DFT results

According to transition-state theory on r²SCAN+rVV10 (no better than guessing on published processes), the initial uptake of MoOCl4 after the inhibitor pyridine (100 Pa; a full layer wherever it stays) on bare TiN(100) versus amorphous Al2O3 with 7.2 OH per nm² (precursor at 10 Pa) (remark: this method missed its lab check on sticking probabilities; first steps on ideal surfaces, not a film's selectivity; one patch of a glass that a learned potential made; the slab has a lower form; this approach missed its lab check on selectivity; uptake on TiN(100) may be too high) has a log10 of the uptake rate on TiN(100) over that on Al2O3 at 250 °C of 0.0 and a log10 of the uptake rate on TiN(100) over that on Al2O3 at 400 °C of 0.0. According to detailed balance with unit sticking on RPBE//rev-vdW-DF2, HI adsorbed on Al/Rh-terminated RhAl(110) (remark: the same calculation in rev-vdW-DF2 missed its lab check on binding energies; some starts fell apart, so it may be short-lived) has a lg(k_des/s⁻¹) at T = 200 °C of 13.8, a lg(k_des/s⁻¹) at T = 300 °C of 13.9 and a lg(k_des/s⁻¹) at T = 400 °C of 14.0. At the ωB97X-D3(BJ) level, gaseous Ir(OMe) (name: methoxoiridium) shows an E_ZPE of 1.121 eV, a harmonic wavenumber of the lowest-frequency vibration of 54 cm-1 and an ω_max (harmonic) of 3118 cm-1. At the ωB97M-V//ωB97X-D3(BJ) level, gaseous Rh(CO)(N2) (name: carbonyl(dinitrogen)rhodium) shows a Rh 4d character of the vertically ionized orbital of 57 %, a Rh 5s character of the vertically ionized orbital of 35 % and a hole-orbital RMS radius (vertical ionisation) of 1.4 Å. According to PBEsol on HSE06 geometries, the model's 40 Ga atoms bonded to four As in the GaAs in a stack of Ga-terminated GaAs(001)/Al2O3 heterostructure (remark: atoms' shifts narrowly missed their lab check; one small model of the interface) has a mean initial-state ΔBE(Ga 2p) relative to the GaAs interior average of 0.00 eV, a min ΔE_B(Ga 2p, initial state) relative to the GaAs interior mean of -0.12 eV and a highest initial-state Ga 2p core-level shift with respect to the mean in the GaAs interior of 0.11 eV. According to HSE06 on r²SCAN geometries, a Zn atom (bonded to 3 O; to 4 O without the defect; 2.57 Å from the defect) at an O vacancy holding two H (charge 0; as two H on metals; the missing O was bonded to 1 In and 3 Zn; nearest metals Zn at 1.8 Å, In at 2.1 Å, Zn at 2.1 Å, Zn at 2.6 Å and Zn at 3.5 Å) in amorphous oxide with a metal composition of In:Ga:Zn = 1:1:2 (remark: such values missed their lab check; a learned potential made the glass) has a ⁶⁷Zn quadrupolar coupling constant C_Q of 49.2 MHz. According to r²SCAN+rVV10, the reaction In* + 3 F* + 3 Hacac(g) → In vacancy + In(acac)3(g) + 3 HF(g) at a top In atom (originally bonded to 6 F) on InF3(01-12) (1.17 nm² cell) (remark: this method missed its lab check on which materials etch) has an overall reaction energy per atom removed of 3.39 eV. At the harmonic transition-state theory on r²SCAN+rVV10//rev-vdW-DF2 level, the reaction RhO(EtCp)* → RhO* + (EtCp)* on Rh(211) (remark: the same calculation in rev-vdW-DF2 missed its lab check on barriers; the saddle has no imaginary mode on a rigid slab; the barrier may be far too high, as the path may not begin at the reactant's lowest pose; the slab's lower magnetic state isn't used) shows a log₁₀(k_−1/s⁻¹), reverse step, per site with θ = 1 for each reacting adsorbate, T = 300 °C of 9.9. At the CCSD(T)//ωB97X-D3(BJ) level, the gas-phase reaction e + ReI → I⁺ + Re + 2e (remark: not checked against measurements; includes a large, rough spin-orbit shift; a ground state's spin is unsure) shows a thermodynamic threshold (T = 0 K) of 12.15 eV. According to LC-ωPBE-D3(BJ)/SMD//B3LYP-D4, the formation of Sn(OH)3(OP(O)(OH)2) and Sn(OH)4 from Sn(OH)3(OSn(OH)3) and H3PO4 in water (non-ionized species at 1 mol·L⁻¹ in pure water, solvent not modeled explicitly) (remark: checked against only a few measurements) has a ΔG_rxn at 25 °C of -17.3 kJ/mol. At the transition-state theory on r²SCAN+rVV10 level, the reaction H* + H* → H2(g) (recombinative desorption) at neighbouring atoms of two dimers in one row (Ge-H and Ge-H) on otherwise clean Si(001)-2×1, with its top three layers of Ge (2.36 nm² surface cell) (remark: this method missed its lab check on barriers; a state with two lone dangling bonds may have a lower, spin-polarized form) shows a log10 of the rate constant in s⁻¹ at 400 °C of 0.4, a log10 of the rate constant in s⁻¹ at 600 °C of 3.5, a log10 of the rate constant in s⁻¹ at 800 °C of 5.5 and a log10 of the rate constant in s⁻¹ at 1000 °C of 6.9. According to r²SCAN with half a core hole, an O atom (neighbours Ga at 1.86 Å (which has 4 O), Zn at 1.90 Å (4 O), Zn at 1.96 Å (4 O), Zn at 2.09 Å (5 O)) in amorphous oxide with a metal composition of In:Ga:Zn = 1:1:4 (quenched sample no. 1, free of defects, convolved with a 1 eV broadening function, energies calibrated on the observed peak of ZnO) (remark: such values missed their lab check; a learned potential made the glass) has a leading-edge position of the O K-edge XAS at σ_abs = 0.25 Mb of 532.91 eV, an O K-edge XAS centroid (528–548 eV) of 539.25 eV and an O K-edge absorption peak energy (single peak) of 538.3 eV. At the HSE06 on r²SCAN geometries level, a Zn atom (neighbours O at 1.90, 1.90 and 1.95 Å; nearest metal Zn at 2.99 Å; 2.35 Å from the defect) at an O vacancy (charge +1; the missing O was bonded to 2 Ga and 1 Zn; nearest metals Ga at 1.8 Å, Zn at 2.4 Å, Ga at 3.0 Å, Ga at 3.1 Å and Ga at 3.2 Å) in amorphous Ga-Zn oxide (Ga:Zn = 2:1) (remark: not checked against measurements; a learned potential made the glass; the isotropic part lacks core polarization; this form is never the stable one in HSE06) shows a ⁶⁷Zn isotropic hyperfine parameter A_iso of 7.1 MHz, a ⁶⁷Zn hyperfine principal value (smallest in magnitude) of 5.7 MHz, a principal ⁶⁷Zn HFCC (middle in magnitude) of 6.4 MHz and a principal ⁶⁷Zn HFCC (largest in magnitude) of 9.2 MHz. According to HSE06-D3(BJ)//r²SCAN+rVV10, the etch step (*Ge)SiF3 + *Ge-F → *Ge + *Ge + SiF4(g) (SiF4 leaving, with a neighbour's F; once the site has reacted with 2 F2; Ge in place of two of the site's Si neighbours) on F-terminated Si(100)-(2×1), one F per dimer atom (1.18 nm² surface cell) (remark: not checked against measurements) has an energy change of the surface reaction up to the adsorbed products, without desorption of -0.57 eV. According to r²SCAN+rVV10//rev-vdW-DF2, the reaction Ni(CH2CCH2)(Cp)* → Ni(Cp)* + CH2CCH2* on Si-terminated NiSi2(111) (remark: the same calculation in rev-vdW-DF2 missed its lab check; the barrier may be far too high, as the path may not begin at the reactant's lowest pose) has an activation barrier relative to the adsorbed reactant of 0.61 eV. According to ωB97M-V//ωB97X-D3(BJ), the gas-phase dissociation Se(OH)(OEt)⁻ → Se(OEt) + OH⁻ (remark: not checked against measurements) has a dissociation energy (T = 0 K) of 1.85 eV. According to RPBE, 5-atom W nucleus on a Ru(0001) substrate (lowest-energy structure found, unreacted with the surface) (remark: the same calculation in r2SCAN+rVV10 missed its lab check) has an E_b = [n E_adatom/slab − E_cluster/slab − (n − 1) E_slab]/n of 0.07 eV, an E_(N−1) + E_1 − E_N (adsorbed clusters and isolated adatom) of 0.43 eV, a per-atom energy with the bulk metal as zero of 1.27 eV, an energy released per atom on forming the adsorbed cluster from free gas-phase atoms (positive if exothermic) of 6.38 eV and a splitting energy into 3-atom + 2-atom adsorbed clusters of 0.68 eV. According to r²SCAN ΔSCF on r²SCAN+rVV10 geometries, a C atom (in C6H16NSi; bonded to 3 H and C; one of 2 alike) of the adsorbed product of the step O-H* + SiMe3(NEt2) → O-SiMe2(NEt2)* + CH4 on amorphous SiO2 with 4.1 OH per nm² (coverage 0.69 per nm²) (remark: not checked against measurements; one small patch, and a learned potential made the glass; the surface is metastable, as it has a lower form; the product may have lower forms) has a core-level C 1s binding-energy shift (relative to C bonded to 3 H and C in gaseous SiMe3(NEt2)) of -0.16 eV, an initial-state part of the C 1s shift (relative to C bonded to 3 H and C in gaseous SiMe3(NEt2)) of 0.57 eV and a final-state (screening) part of the C 1s shift (relative to C bonded to 3 H and C in gaseous SiMe3(NEt2)) of -0.73 eV. At the harmonic transition-state theory on RPBE//rev-vdW-DF2 level, the reaction Ir(cyclo[CCH2CH2CHCHCH2CH2CH])(Cp)* → Ir(Cp)* + cyclo[CCH2CH2CHCHCH2CH2CH]* on Ir(211) (remark: the barrier may be far too high, as the path may not begin at the reactant's lowest pose) shows a log10 of the forward rate constant in s⁻¹ at 200 °C of 5.6, a log10 of the forward rate constant in s⁻¹ at 300 °C of 7.1, a log10 of the forward rate constant in s⁻¹ at 400 °C of 8.1 and a log₁₀(k_−1/s⁻¹), reverse step, per site with θ = 1 for each reacting adsorbate, T = 300 °C of -3.1. At the ωB97M-V//ωB97X-D3(BJ) level, the dissociation of ZnBr2 into ZnBr and Br in the gas phase (remark: not checked against measurements) shows a BDE(0 K) of 3.77 eV. According to scalar-relativistic r²SCAN, an isolated pair of neutral As and Rh atoms (lowest electronic state found, spin-unrestricted) has a N_α − N_β at R = 1.3 Å of 0.00, a N_α − N_β at R = 1.4 Å of 0.00, a N_α − N_β at R = 1.5 Å of 0.00, a N_α − N_β at R = 1.6 Å of 0.00, a N_α − N_β at R = 1.8 Å of 0.00 and a N_α − N_β at R = 2 Å of 0.00. At the ωB97M-V//ωB97X-D3(BJ) level, the gas-phase electron-impact dissociative ionization MoClBr2 + e⁻ → Cl⁺ + MoBr2 + 2e⁻ (remark: not checked against measurements) shows a thermodynamic threshold (T = 0 K) of 16.87 eV. At the binary-encounter-Bethe (BEB) theory on Hartree-Fock orbitals with an ωB97M-V threshold level, gaseous CF2BrCF2Br (name: 1,2-dibromotetrafluoroethane) (remark: not checked against measurements) shows a total electron-impact ionization cross section Q_ion(12 eV) of 0.0775 Å², a total electron-impact ionization cross section Q_ion(15 eV) of 1.24 Å², a total electron-impact ionization cross section Q_ion(20 eV) of 3.46 Å², a total electron-impact ionization cross section Q_ion(30 eV) of 7.41 Å², a total electron-impact ionization cross section Q_ion(50 eV) of 11.4 Å² and a total electron-impact ionization cross section Q_ion(70 eV) of 12.8 Å². According to ωB97M-V//r²SCAN+rVV10, tetrakis(dimethylamido)hafnium adsorbed on a full inhibitor layer of ethanol (bound by EtOH + OH* → C2H5O* + H2O; 5.4 per nm²), less one molecule per cell, on amorphous Al2O3 with 7.2 OH per nm² (1.11 nm² cell) (remark: not checked against measurements; one patch of a glass that a learned potential made; the slab has a lower form) has an adsorption energy of the intact molecule, negative when bound of -0.99 eV. According to HSE06 (partly with r²SCAN force constants) + T-matrix and Boltzmann transport, interstitial H (H_i) in wurtzite indium(III) nitride [P63mc, hexagonal] (q = +1, w/o free-carrier scattering, directional avg.) (remark: the same calculation in r2SCAN missed its lab check on dopants that give free carriers; the defect's scattering is probably a little low; from a small supercell, whose images affect the defect strongly; rough, as an atom is too loosely held to be harmonic) has a defect density threshold for 10% suppression of κ_ph at room temperature of 7.9e+18 cm^-3 and a defect density threshold for 50% suppression of κ_ph at room temperature of 1.1e+20 cm^-3. According to DFT-r2SCAN, the 12 non-hydroxyl O atoms (those within 4 Å of the defect) at interstitial H (charge +1; as a hydroxyl; nearest metals Ga at 2.4 Å, In at 2.6 Å, Zn at 2.7 Å, Zn at 2.7 Å and Ga at 2.9 Å) in amorphous InGaZnO4 (cooled at 3 K/ps) (remark: not checked against measurements; a learned potential made the glass; without the cell's charged background, about 0.2 eV higher per unit of positive charge) has an average initial-state O 1s core-level binding energy shift relative to the same atoms in the defect-free structure of -0.07 eV. At the transition-state theory with Eckart tunneling on PW6B95-D3(BJ)//ωB97X-D3(BJ) level, the gas-phase reaction Al(CH3)3 + Si(NH2)(OSiH3)3 → Al(CH3)2(NH2) + Si(CH3)(OSiH3)3 (second reactant: a molecular model of an amino group on oxide; surface modeled: silicon oxynitride) (remark: not checked against measurements) shows a log10 rate constant (cm3 molecule-1 s-1, 100 °C, high-P limit) of -20.3, a log10 rate constant (cm3 molecule-1 s-1, 200 °C, high-P limit) of -19.7, a log10 rate constant (cm3 molecule-1 s-1, 300 °C, high-P limit) of -19.2 and a log10 rate constant (cm3 molecule-1 s-1, 400 °C, high-P limit) of -18.9. According to DFT-r2SCAN, Cr on Ru's site at the top of the slip by [001] on (110) in RuAl [Pm-3m] (remark: this method probably overstates the magnetism) has a m_Cr at the fault-plane nearest site of 3.33 Bohr magnetons and a local magnetic moment on Cr in the bulk-like region away from the fault of 3.12 Bohr magnetons. According to DFT-r2SCAN, an O atom (bonded to 2 In and 1 Ga; 3.38 Å from the defect) at an O vacancy (charge 0; the missing O was bonded to 1 In and 2 Ga; nearest metals In at 1.7 Å, Ga at 1.8 Å, Ga at 2.5 Å, Ga at 3.3 Å and In at 3.4 Å) in amorphous In-Ga-O with In:Ga = 2:1 (remark: not checked against measurements; a learned potential made the glass; includes a lasting rearrangement of the glass; with the core hole its sign may differ) has an O 1s binding energy shift in the initial-state approximation, relative to the O mean in the pristine film of -0.41 eV and a defect-induced initial-state shift in the O 1s binding energy of the same atom of 0.04 eV. According to ωB97X-D3(BJ), the product complex of the gas-phase ligand exchange SnCl4 + AlH(CH3)2 → SnHCl3 + Al(CH3)2Cl (singlet) has a S_rel (298 K, 1 bar, separated reactants as zero) of -155.4 J/(mol K), an additional inter-reactant Cl–Al bond distance of 2.41 Å, a MBO of the extra Cl–Al bond between the two reactants of 0.46 and a net Hirshfeld charge on the first reactant moiety of -0.05 e. According to ωB97M-V//ωB97X-D3(BJ), CCl2Br2⁻(g) → CClBr2⁻(g) + Cl(g) (remark: not checked against measurements) has a dissociation energy (T = 0 K) of 2.17 eV. According to r²SCAN+rVV10//rev-vdW-DF2, the reaction AlH3(N(CH3)3)* → AlH2(N(CH3)3)* + H* on Al/Ni-terminated NiAl(110) precovered with 1.8 (Cp) per nm² (surface cell area 1.64 nm²) (remark: the same calculation in rev-vdW-DF2 missed its lab check on clean surfaces' barriers) has an activation barrier relative to the adsorbed reactant of 0.23 eV and a saddle-point energy with respect to the gaseous reactant of -1.98 eV.